PET-MAD-S 1.6 (machine-learned potential) run on scheelite-type YVO4 (001) surface, slab thickness = 5.7 Å finished: surface energy = 0.8 J m-2
PET-MAD-S 1.6 (machine-learned potential) run on cubic ReSTe (001) surface in No. 216, slab thickness = 15.3 Å finished: surface energy = 0.6 J m-2
SCAN run on hexagonal close-packed Rh (10-11) surface, slab thickness = 12.3 Å (remark: doubtful: it includes the strain energy of another functional's geometry) finished: surface energy = 2.3 J m-2
PBEsol run on Mg5ZnO6 in C2/m, (100) surface, 6.3 Å film finished: surface energy = 1.0 J m-2
LDA run on hexagonal AuScO2 (10-10) surface in No. 194, slab thickness = 13.9 Å (remark: doubtful: it includes the strain energy of another functional's geometry) finished: surface energy = 0.9 J m-2
revPBE run on rocksalt ScN (110) surface, slab thickness = 7.9 Å (remark: doubtful: it includes the strain energy of another functional's geometry) finished: surface energy = 2.8 J m-2
PBE run on tetragonal SrLaGaO4 (100) surface in No. 107, slab thickness = 3.8 Å (remark: doubtful: it includes the strain energy of another functional's geometry) finished: surface energy = 0.9 J m-2
MACE-MPA-0+D3(BJ) (machine-learned potential) run on monoclinic Cu3In2AlO6 (100) surface in No. 12, slab thickness = 21.4 Å finished: surface energy = 1.9 J m-2
BLYP run on TiNbO4 in I-4m2, (100) surface, 3.9 Å film (remark: doubtful: it includes the strain energy of another functional's geometry) finished: surface energy = 0.4 J m-2
revPBE run on rhombohedral YOF in R-3m, (0001) surface, 12.5 Å film (remark: doubtful: it includes the strain energy of another functional's geometry) finished: surface energy = 0.7 J m-2
PBE+D3 run on InN in F-43m, (110) surface, 14.1 Å film (remark: doubtful: it includes the strain energy of another functional's geometry) finished: surface energy = 1.5 J m-2
PBE run on NbAs2 in C2/m, (100) surface, 16.4 Å film finished: surface energy = 1.4 J m-2